Calculated properties

NiSi [Pnma], Al migration by the vacancy mechanism, on Si's site, paired with a vacancy of Si, axes b < a < c, rich limits set by the pure elements or spontaneous vacancies, ignoring other compounds
functional: optB86b-vdW on r2SCAN geometries
remark: the same calculation in r2SCAN missed its lab check; an upper bound; diffusion in real samples may be far faster
Ea for diffusion, equilibrium cv, Ni-rich: 2.24 eV
Ea for diffusion, equilibrium cv, Si-rich: 3.22 eV

HfB₁₂ [Fm-3m], cell and coordinates from the r²SCAN meta-GGA
functional: HSE06 + Boltzmann transport with a constant mean free path
remark: not checked against measurements
transverse Lorentz-force magnetoresistance Δρ/ρ (mean over three axes, B × MFP = 100 T nm): 0.26 %
transverse Lorentz-force magnetoresistance Δρ/ρ (mean over three axes, B × MFP = 1000 T nm): 12 %
ordinary (orbital) longitudinal magnetoresistance averaged over three axes at a field–mean-free-path product of 100 T nm: 0.13 %
ordinary (orbital) longitudinal magnetoresistance averaged over three axes at a field–mean-free-path product of 1000 T nm: 5.4 %

W [Im-3m], unsupported (100) film with a thickness of 1.75 nm, made, 11 ML thick
functional: RPBE on rescaled r2SCAN geometries
remark: not checked against measurements
formation energy per atom relative to the parent bulk crystal at 0 K: 0.444 eV per atom
energy relative to bulk, normalised to the nominal surface area (T = 0 K): 3.83 J/m^2

Al₀.₆₇Sc₀.₃₃N:B (2.08 cat%), layered hexagonal structure with the layers fixed flat, fully relaxed, single Al₃₁Sc₁₆BN₄₈ SQS
functional: HSE06 on r2SCAN+rVV10 geometries
remark: not checked against measurements
energy above the wurtzite phase: 89.4 meV per formula unit

V_O near the a-ZrO₂/a-SiO₂ interface, 2.7 Å from interface 1 in a-ZrO₂, coordinated by 3 Zr
functional: HSE06
remark: one site in one model; includes a wider rearrangement of the stack; not converged with the cell's size; a lower structure may be missing; this method missed its lab check
disproportionation energy U_eff for 2 D^q → D^(q+1) + D^(q−1), q = +1: 0.24 eV

a Ga dangling bond (backed by two As and one O) near the interface of Al2O3 on Ga-terminated GaAs(001), 0.8 Å into the GaAs from interface 1, the upper cation-terminated (001) face of GaAs against Al2O3, total charge 0, reaction: Ga-H + H′2 → Ga-H′ + HH′
functional: HISS
remark: one path at one site in one model; the start was held apart, and is no minimum; not checked against measurements
IS energy vs. isolated neutral passivated site + H₂(g): 1.67 eV

Ir(111), with a quarter layer of O in fcc hollows (2×2), C atom (bonded to 3 H and Al; one of 2 alike) of intact adsorbed AlMe2Cl, coverage 0.98 per nm²
functional: r2SCAN ΔSCF on r2SCAN+rVV10 geometries
remark: not checked against measurements; at best metastable, as a reacted form is lower
C 1s core-level shift (CLS) referenced to C coordinated by 3 H and Al in the free AlMe2Cl molecule, aligned to the vacuum level by adding the adsorbate-free surface's work function: -1.75 eV
initial-state part of the C 1s shift (relative to C bonded to 3 H and Al in gaseous AlMe2Cl, after adding the adsorbate-free surface's work function): -0.13 eV
final-state (screening) part of the C 1s shift (relative to C bonded to 3 H and Al in gaseous AlMe2Cl, after adding the adsorbate-free surface's work function): -1.62 eV

low-density amorphous InGaZnO₄ (5.53 g/cm³) with one O atom replaced by F, originally four-coordinate O site, 1.83 Å to Ga, 1.98 Å to Zn, 2.16 Å to In, 2.49 Å to Zn, Fermi level at the bottom of the conduction band, ½F₂ and ½O₂ as references
functional: HISS
remark: a learned potential made the glass; not checked against measurements; one site in one model
E_form, charge state +1: -0.22 eV

amorphous In-Zn oxide (In:Zn = 1:3), 13 non-hydroxyl O atoms (those within 4 Å of the defect) at interstitial H (charge +1; as a hydroxyl; nearest metals Zn at 2.4 Å, Zn at 2.5 Å, Zn at 2.5 Å, Zn at 2.5 Å and In at 2.6 Å)
functional: r2SCAN
remark: not checked against measurements; a learned potential made the glass; without the cell's charged background, about 0.2 eV higher per unit of positive charge
average defect-induced change in the initial-state O 1s binding energy of the same atoms: 0.07 eV

amorphous oxide of Ga and Zn in the atomic ratio 5:1, Ga atom (neighbours O at 1.85, 1.86, 1.91 and 1.92 Å; nearest metal Ga at 3.18 Å; 2.85 Å from the defect) at an O vacancy (charge +2; the missing O was bonded to 2 Ga and 1 Zn; nearest metals Ga at 2.0 Å, Zn at 2.4 Å, Ga at 2.9 Å, Ga at 3.0 Å and Ga at 3.1 Å)
functional: LAK ΔSCF on r2SCAN geometries
remark: not checked against measurements; a learned potential made the glass; includes a lasting rearrangement of the glass; without the cell's charged background, about 0.2 eV higher per unit of positive charge
EB(Ga 2p) − ⟨EB(Ga 2p, defect-free film)⟩: 0.82 eV

gas-phase DI channel e⁻ + SO₂(OH) → 2e⁻ + SO(OH)⁺ + O
functional: r2SCAN-D4//ωB97X-D3(BJ)
remark: not checked against measurements
thermochemical onset at 0 K: 12.92 eV

Al2 cluster on Cu(111), most stable configuration found, no reaction with the surface
functional: r2SCAN+rVV10
remark: this method missed its lab check
energy per atom to break the cluster up completely into isolated adatoms on the surface: 0.16 eV
reaction energy for cluster(N) → cluster(N−1) + isolated adatom, all adsorbed: 0.32 eV
formation energy per metal atom (reference: bulk metal): 0.25 eV
average binding energy per atom of the supported cluster, free-atom reference (positive = bound): 3.49 eV